Computed values

r²SCAN+D4 run on triclinic HfTaTeI7 (P-1) finished: E_f = -0.73 eV per atom